First-principles data

Calculations on the (001) face of Rb2AgNbS4 [Fddd, No. 70] (Rb-terminated, with 2 S beneath, from the bulk band edges) with HSE06 yield an E_vac − E_VBM of 5.30 eV.
Calculations on the (11-20) surface of HgO [P3221] (ending in HgO2 over 2 Hg, from the bulk band edges) with HSE06 yield an E_vac − E_VBM of 7.03 eV.
Calculations on the (100) surface of BaSrTi2O6 [I4mm] (ending in half a plane of O over BaSrTi2O2, from the bulk band edges) with HSE06 yield an E_vac − E_VBM of 6.93 eV.
With HSE06, we obtain for the (130) face of BaPbSi2O6 [Cmcm, No. 63] (terminated by 2 O (out of Si2O2), with O, 2 Si (out of Si2O2) and Pb beneath, from the bulk band edges) an E_vac − E_VBM of 6.93 eV.
Calculations on the (110) face of beta-MgMoO4 [C2/m, No. 12] (O-terminated, with O and Mg beneath, from the bulk band edges) with HSE06 yield an E_vac − E_VBM of 8.02 eV.
Calculations on the (010) face of double perovskite Ca3WO6 (O-terminated, with O and CaO beneath, from the bulk band edges) with HSE06 yield an E_vac − E_VBM of 7.36 eV.
With HSE06, we obtain for the (0001) surface of Ba3PN [P63/mmc] (ending in half a plane of N over Ba3P, from the bulk band edges) an E_vac − E_VBM of 3.57 eV.
Calculations on the (310) face of Ba4B2ON4 [Cmce, No. 64] (N-terminated, with Ba beneath, from the bulk band edges) with r2SCAN yield an E_vac − E_VBM of 2.59 eV.
Calculations on the (001) face of RbCrO3Cl [P21/c, No. 14] (O-terminated, with RbCrCl beneath, from the bulk band edges) with r2SCAN yield an E_vac − E_VBM of 7.68 eV.
Calculations on the (100) surface of FeSnF4 [P-1] (ending in F over Fe, from the bulk band edges) with r2SCAN+U yield an E_vac − E_VBM of 5.34 eV.
With r2SCAN, we obtain for the (110) face of cubic AlF3 (terminated by half a layer of F, with AlF beneath, from the bulk band edges) an E_vac − E_VBM of 12.99 eV.
With r2SCAN, we obtain for the (110) face of beta-CuB4O7 (BO-terminated, with 3 O beneath, from the bulk band edges) an E_vac − E_VBM of 7.34 eV.
With r2SCAN+U, we obtain for the (100) face of Sr3ZnCoO6 [C2/c, No. 15] (O-terminated, with SrZn beneath, from the bulk band edges) an E_vac − E_VBM of 5.26 eV.
Calculations on the (10-2) face of AgNi(SO4)2 [P-1, No. 2] (O-terminated, with O beneath, from the bulk band edges) with HSE06 yield an E_vac − E_VBM of 8.67 eV.
Calculations on the (010) face of Zn(BF4)2 [C2/c, No. 15] (terminated by 2 F, with 2 B (out of B2F4), 4 F (out of B2F4), 2 F and Zn beneath, from the bulk band edges) with r2SCAN+rVV10 yield an E_vac − E_VBM of 10.91 eV.
Calculations on the (001) surface of MgMnSi2O6 [C2/c] (ending in O over O and SiO, from the bulk band edges) with r2SCAN+U yield an E_vac − E_VBM of 5.68 eV.